Computed values

According to r2SCAN+rVV10, amorphous Ga12Sb7Te43S38 (remark: a learned potential made the glass) has a density of 4.679 g/cm³, a Young's modulus of 23.6 GPa, a mean coordination of 2.54, a mean bond length of 2.526 Å and a formation energy of -0.173 eV/atom. At the DFT-r2SCAN level, amorphous Si37Al35La28 oxide (remark: a learned potential made the glass) shows a static dielectric constant of 11.4.